When Hf3Zr4ON6 (P1) (far pair) is calculated with DFT (r2SCAN), the shortest O···O pair distance d$_{min}$ is 4.607 angstrom. We ran DFT (PBEsol) on the (0001) facet of β-Ge$_{3}$N$_{4}$ (d$_{slab}$ = 6.2 Å) and found that its IP is 6.3 eV.